First-principles data

Formula, Space group, Case, Method, Remark, Result
Zr4O, Pm-3m, -, r²SCAN, -, formation energy per atom -1.2 eV per atom
Ca3CoC4, C2/m, -0.5% equibiaxial strain in (100), PET-OMat-S (machine-learned potential), doubtful: it relaxed to a cell whose proportions differ from the given one's by over 8%, strain energy 0.169 meV atom⁻¹; mean in-plane stress σ∥ (positive = tensile) -0.369 GPa